Relaxed structures from a DFT study of As on Si's site next to Cl on C's site in SiC (P63mc); 4H polytype

They can include metastable forms, forms that only their symmetry keeps from distorting, and reference structures, such as a clean host or a free molecule. Many lattices were held, and may come from another functional. Learned potentials proposed many of the starting structures, and made any amorphous part.

A supercell with the defect (1 As, 47 C, 1 Cl and 47 Si atoms, charge +2), relaxed in r2SCAN:
96
Lattice="9.2337 5.3311 0 -9.2337 5.3311 0 0 5.3311 10.0772" pbc="T T T"
Si -4.617 2.684 0.012
Si 1.537 2.664 -0.001
Si -6.15 5.33 0.006
Si 0.009 5.342 0.008
Si 3.056 5.32 0.018
Si -4.642 7.986 0.011
Si -1.515 7.988 0.014
Si 1.545 7.998 0.005
Si -1.532 2.704 0.051
Si 0.041 10.646 0.056
C -1.537 2.665 1.912
C 1.54 2.664 1.888
C -6.16 5.331 1.89
C -3.08 5.329 1.903
C 0.01 5.339 1.893
C 3.078 5.329 1.892
C 6.152 5.328 1.875
C -4.626 8 1.886
C -1.532 8.002 1.889
C 1.541 7.997 1.892
C 4.615 7.986 1.886
C 0.009 10.659 1.918
Si 0.011 1.777 2.53
Si -4.647 4.424 2.481
Si -1.511 4.435 2.487
Si 1.546 4.437 2.518
Si 4.615 4.445 2.519
Si -6.162 7.107 2.518
Si -3.081 7.136 2.475
Si 0.008 7.111 2.524
Si 3.074 7.101 2.519
Si 6.154 7.103 2.518
Si -1.537 9.78 2.518
Si 1.544 9.768 2.531
C -1.525 4.428 4.388
C 1.547 4.438 4.405
C -6.16 7.108 4.413
C -3.084 7.126 4.381
C 0.004 7.11 4.419
C 3.082 7.102 4.407
C 6.156 7.098 4.412
C -4.614 9.769 4.411
C -1.538 9.78 4.404
C 1.541 9.775 4.415
C 4.59 9.754 4.385
C 0.002 12.441 4.419
Si -3.086 5.325 4.623
Si 0.015 5.329 5.004
Si 3.08 5.331 5.034
Si -7.699 8.002 5.04
Si -4.635 8.002 5.022
Si -1.533 8.01 5.002
Si 1.555 8.005 5.035
Si 4.618 7.974 5.023
Si 7.692 7.978 5.025
Si -3.077 10.652 5.039
Si 0.003 10.663 5.036
Si 3.062 10.673 5.025
C 0.088 5.246 6.861
C -4.633 8.018 6.922
C 1.583 8.022 6.903
C 4.605 7.971 6.92
C -1.566 8.117 6.859
Cl 6.139 10.649 6.884
C -6.142 10.667 6.92
C -3.076 10.661 6.929
C 0.012 10.676 6.922
C 3.052 10.667 6.921
C -1.529 13.299 6.923
C 1.542 13.329 6.929
Si 1.572 6.247 7.566
Si -6.186 8.921 7.563
Si -3.094 8.902 7.568
Si 0.039 8.902 7.566
Si 3.082 8.89 7.563
Si -4.626 11.518 7.56
Si -1.524 11.509 7.563
Si 1.507 11.566 7.562
Si 0.007 14.193 7.568
Si 6.154 8.559 7.66
Si 4.336 11.713 7.66
As -0.864 6.61 7.809
C 1.559 6.213 9.463
C -6.155 8.889 9.454
C -3.076 8.884 9.459
C 0.002 8.91 9.465
C 3.079 8.89 9.451
C 6.155 8.865 9.463
C -4.614 11.549 9.455
C -1.536 11.551 9.458
C 1.541 11.558 9.454
C 4.6 11.559 9.462
C 0.001 14.221 9.457
C -1.527 6.226 9.551
Si -3.076 10.665 10.074
Si 6.143 10.654 10.067

A supercell with the defect (1 As, 47 C, 1 Cl and 47 Si atoms, charge +2), relaxed in HSE06:
96
Lattice="9.2337 5.3311 0 -9.2337 5.3311 0 0 5.3311 10.0772" pbc="T T T"
Si -4.618 2.683 0.012
Si -6.151 5.33 0.005
Si 0.008 5.343 0.007
Si 3.056 5.32 0.018
Si -4.642 7.986 0.011
Si -1.515 7.988 0.014
Si 1.544 7.999 0.005
Si -1.531 2.703 0.05
Si 0.04 10.647 0.056
C -1.537 2.665 1.912
C 1.539 2.664 1.887
C -6.161 5.331 1.889
C -3.08 5.329 1.906
C 0.01 5.339 1.893
C 3.078 5.328 1.892
C 6.152 5.328 1.875
C -4.626 8.001 1.886
C -1.532 8.002 1.89
C 1.541 7.997 1.892
C 4.615 7.985 1.886
C 0.009 10.659 1.918
Si 0.011 1.777 2.529
Si -4.647 4.423 2.48
Si -1.51 4.435 2.488
Si 1.546 4.436 2.518
Si 4.615 4.445 2.519
Si -6.162 7.107 2.518
Si -3.081 7.137 2.475
Si 0.008 7.111 2.524
Si 3.073 7.101 2.519
Si 6.154 7.102 2.518
Si -1.537 9.78 2.518
Si 1.544 9.768 2.531
C -1.524 4.428 4.389
C 1.547 4.438 4.405
C -6.16 7.108 4.412
C -3.084 7.127 4.382
C 0.004 7.11 4.418
C 3.081 7.102 4.407
C 6.156 7.098 4.412
C -4.614 9.77 4.411
C -1.538 9.78 4.405
C 1.541 9.775 4.415
C 4.589 9.753 4.385
C 0.002 12.441 4.419
Si -3.087 5.325 4.621
Si 0.015 5.33 5.005
Si 3.08 5.331 5.033
Si -7.699 8.002 5.039
Si -4.635 8.003 5.022
Si -1.533 8.01 5.003
Si 1.554 8.004 5.035
Si 4.617 7.973 5.023
Si 7.692 7.977 5.024
Si -3.077 10.653 5.039
Si 0.003 10.663 5.035
Si 3.062 10.673 5.024
C 0.088 5.25 6.865
C -4.632 8.019 6.922
C 1.582 8.021 6.904
C 4.604 7.971 6.92
C -1.563 8.115 6.863
Cl 6.137 10.648 6.885
C -6.14 10.667 6.919
C -3.075 10.661 6.929
C 0.013 10.677 6.921
C 3.052 10.667 6.92
C -1.528 13.3 6.923
C 1.543 13.329 6.929
Si 1.574 6.245 7.564
Si -6.186 8.922 7.562
Si -3.093 8.902 7.569
Si 0.04 8.905 7.564
Si 3.081 8.89 7.563
Si -4.626 11.518 7.56
Si -1.523 11.509 7.563
Si 1.507 11.567 7.561
Si 0.008 14.194 7.569
Si 6.154 8.558 7.661
Si 4.335 11.713 7.661
As -0.861 6.611 7.813
C -1.529 6.225 9.549
C 1.558 6.212 9.461
C -6.155 8.889 9.454
C -3.076 8.883 9.46
C 0.001 8.91 9.463
C 3.079 8.89 9.45
C 6.154 8.865 9.464
C -4.614 11.549 9.455
C -1.537 11.551 9.458
C 1.541 11.559 9.453
C 4.599 11.558 9.463
C 0.001 14.221 9.457
Si 1.535 7.994 10.073
Si -3.075 10.665 10.076
Si 6.142 10.654 10.068

A supercell with the defect (1 As, 47 C, 1 Cl and 47 Si atoms, charge +2), relaxed in PBEsol:
96
Lattice="9.2337 5.3311 0 -9.2337 5.3311 0 0 5.3311 10.0772" pbc="T T T"
Si -4.618 2.683 0.013
Si -6.151 5.33 0.005
Si 0.008 5.342 0.007
Si 3.056 5.319 0.018
Si -4.642 7.986 0.011
Si -1.515 7.988 0.014
Si 1.545 7.998 0.004
Si -1.533 2.704 0.05
Si 0.04 10.645 0.055
C -1.538 2.664 1.913
C 1.539 2.664 1.885
C -6.162 5.331 1.89
C -3.081 5.329 1.907
C 0.01 5.338 1.893
C 3.077 5.328 1.892
C 6.152 5.328 1.877
C -4.627 8.001 1.887
C -1.532 8.002 1.891
C 1.541 7.997 1.892
C 4.615 7.984 1.888
C 0.009 10.659 1.918
Si 0.011 1.777 2.529
Si -4.647 4.423 2.482
Si -1.511 4.435 2.488
Si 1.546 4.436 2.517
Si 4.614 4.445 2.521
Si -6.163 7.107 2.519
Si -3.081 7.136 2.476
Si 0.008 7.111 2.524
Si 3.073 7.1 2.519
Si 6.154 7.102 2.52
Si -1.537 9.781 2.519
Si 1.543 9.767 2.531
C -1.521 4.426 4.39
C 1.548 4.438 4.404
C -6.16 7.108 4.413
C -3.084 7.129 4.383
C 0.004 7.109 4.418
C 3.08 7.102 4.407
C 6.156 7.098 4.413
C -4.613 9.77 4.411
C -1.537 9.781 4.405
C 1.54 9.774 4.415
C 4.586 9.752 4.387
C 0.003 12.441 4.418
Si -3.087 5.325 4.623
Si 0.015 5.329 5.002
Si 3.081 5.33 5.031
Si -7.698 8.003 5.039
Si -4.634 8.003 5.023
Si -1.533 8.011 5.001
Si 1.553 8.003 5.035
Si 4.616 7.974 5.024
Si 7.693 7.978 5.025
Si -3.076 10.653 5.04
Si 0.004 10.665 5.033
Si 3.062 10.672 5.025
C 0.09 5.248 6.863
C -4.63 8.02 6.92
C 1.576 8.018 6.907
C 4.6 7.972 6.918
C -1.564 8.119 6.861
C -6.137 10.665 6.917
C -3.074 10.663 6.929
C 0.014 10.681 6.919
C 3.051 10.664 6.918
Cl 6.153 10.655 6.89
C -1.525 13.3 6.921
C 1.546 13.329 6.928
Si 1.582 6.241 7.562
Si -6.184 8.919 7.562
Si -3.095 8.904 7.569
Si 0.039 8.915 7.562
Si 3.08 8.889 7.562
Si -4.623 11.521 7.561
Si -1.525 11.512 7.564
Si 1.511 11.569 7.562
Si 0.008 14.192 7.568
Si 6.153 8.554 7.661
Si 4.333 11.714 7.662
As -0.87 6.608 7.81
C 3.078 8.89 9.449
C 1.555 6.212 9.458
C -6.155 8.889 9.454
C -3.077 8.884 9.46
C 0 8.907 9.459
C 6.155 8.865 9.467
C -4.615 11.55 9.455
C -1.537 11.551 9.459
C 1.542 11.558 9.453
C 4.6 11.558 9.466
C 0.001 14.22 9.456
C -1.532 6.224 9.553
Si 1.535 7.994 10.072
Si -3.076 10.665 10.076
Si 6.14 10.652 10.07

A supercell with the defect (1 As, 47 C, 1 Cl and 47 Si atoms, charge +2), relaxed in RPBE:
96
Lattice="9.2337 5.3311 0 -9.2337 5.3311 0 0 5.3311 10.0772" pbc="T T T"
Si -4.618 2.683 0.013
Si -6.151 5.33 0.006
Si 0.008 5.343 0.007
Si 3.056 5.319 0.018
Si -4.642 7.986 0.011
Si -1.515 7.988 0.014
Si 1.544 7.998 0.004
Si -1.533 2.704 0.051
Si 0.04 10.645 0.056
C -1.538 2.664 1.914
C 1.539 2.664 1.886
C -6.162 5.331 1.89
C -3.081 5.329 1.907
C 0.01 5.339 1.893
C 3.077 5.328 1.892
C 6.151 5.328 1.878
C -4.628 8.001 1.887
C -1.532 8.003 1.891
C 1.541 7.997 1.892
C 4.615 7.984 1.888
C 0.009 10.659 1.919
Si 0.011 1.777 2.529
Si -4.648 4.423 2.482
Si -1.511 4.435 2.488
Si 1.546 4.436 2.517
Si 4.614 4.444 2.521
Si -6.162 7.107 2.518
Si -3.081 7.137 2.476
Si 0.008 7.111 2.524
Si 3.073 7.1 2.519
Si 6.154 7.102 2.521
Si -1.537 9.781 2.519
Si 1.544 9.767 2.531
C -1.521 4.426 4.389
C 1.549 4.437 4.403
C -6.16 7.108 4.412
C -3.084 7.13 4.382
C 0.004 7.11 4.418
C 3.08 7.102 4.407
C 6.156 7.098 4.413
C -4.613 9.77 4.411
C -1.537 9.782 4.404
C 1.54 9.774 4.415
C 4.586 9.751 4.387
C 0.003 12.441 4.418
Si -3.086 5.325 4.617
Si 0.016 5.329 5
Si 3.081 5.33 5.032
Si -7.698 8.002 5.039
Si -4.634 8.003 5.023
Si -1.533 8.012 4.999
Si 1.554 8.004 5.035
Si 4.616 7.974 5.023
Si 7.693 7.978 5.025
Si -3.076 10.653 5.039
Si 0.003 10.665 5.033
Si 3.062 10.672 5.025
C 0.092 5.242 6.859
C -4.63 8.021 6.92
C 1.579 8.019 6.905
C 4.6 7.972 6.918
C -1.568 8.123 6.857
C -6.138 10.666 6.918
C -3.075 10.664 6.929
C 0.013 10.68 6.92
C 3.051 10.663 6.918
Cl 6.15 10.654 6.888
C -1.524 13.3 6.921
C 1.546 13.328 6.928
Si 1.579 6.243 7.563
Si -6.184 8.919 7.563
Si -3.095 8.906 7.57
Si 0.039 8.911 7.562
Si 3.08 8.889 7.562
Si -4.624 11.522 7.561
Si -1.525 11.512 7.565
Si 1.511 11.568 7.562
Si 0.009 14.19 7.568
Si 6.154 8.553 7.662
Si 4.332 11.715 7.663
As -0.866 6.609 7.812
C 3.078 8.89 9.449
C 1.556 6.212 9.46
C -6.155 8.889 9.454
C -3.077 8.883 9.46
C 0.001 8.909 9.461
C 6.154 8.866 9.467
C -4.614 11.55 9.455
C -1.537 11.551 9.459
C 1.541 11.558 9.453
C 4.6 11.557 9.466
C 0.001 14.221 9.456
C -1.534 6.222 9.558
Si 1.535 7.994 10.072
Si -3.076 10.664 10.076
Si 6.139 10.651 10.072
